Simulation summary

scalar-relativistic r2SCAN gives a neutral N atom interacting with a neutral Ne atom in vacuum (for the lowest-energy unrestricted determinant found) a ⟨S²⟩ at 0.7 Å of 0.82, a ⟨S²⟩ at 0.8 Å of 0.76, a ⟨S²⟩ at 0.9 Å of 0.76, a ⟨S²⟩ at 1 Å of 0.76, a ⟨S²⟩ at 1.1 Å of 0.76 and a ⟨S²⟩ at 1.2 Å of 0.76. r2SCAN+rVV10 predicts that a short-circuited TiN(111)/Al0.67Sc0.33N(0001)/TiN(111) capacitor with a wurtzite film and Ti-terminated electrodes (8 cation planes thick, ordered alloy with zigzag chains of the rarer cation, rock-salt TiN strained to fit the film, single domain, with 1/3 N added for each outermost cation at its top interface) (remark: not checked against measurements; the electrode is strained by up to 5.6%; an interface reacted; carriers spilled into the film in r2SCAN+rVV10, so barriers and fields reflect a pinned band edge, not the interface; such voltages were far off in lab checks, mostly with the wrong sign) has a built-in bias from the top-minus-bottom electron barrier difference at zero electric displacement of -0.54 V. transition-state theory with Eckart tunneling on ωB97M-V//ωB97X-D3(BJ) gives the gas-phase formation of RhH(CO)2 and BH2Cl from RhCl(CO)2 and BH3 via ligand exchange (remark: not checked against measurements; in ωB97M-V at 300 °C it's limited by collisions, so only an upper bound; overstated, as the saddle lies below the reactants; the pair may be trapped as a complex) a common logarithm of the limiting high-pressure reaction probability per collision at 100 °C of 0.0, a common logarithm of the limiting high-pressure reaction probability per collision at 200 °C of 0.0, a common logarithm of the limiting high-pressure reaction probability per collision at 300 °C of 0.0 and a common logarithm of the limiting high-pressure reaction probability per collision at 400 °C of 0.0. r2SCAN-D4//ωB97X-D3(BJ) gives the gas-phase dissociative electron attachment e⁻ + GaMe2(NSi2H6) → GaMe(NSi2H6) + CH3⁻ (remark: not checked against measurements) a 0 K thermochemical threshold energy of 3.12 eV.